LAK run on AlInP2 (space group No. 122) finished: atomic volume = 23 Å³/atom